First-principles data

Formula	System	Functional	Remark	ΔE_seg from a substitutional site in bulk Al3Sc (negative = attractive) [eV]
Ta substituting for Sc at the Σ5 (210)[001] symmetric tilt grain boundary in L12 Al3Sc	substituting on the most compressed Sc site, one solute atom per 1.12 nm²	DFT-r2SCAN	not checked against measurements	-0.14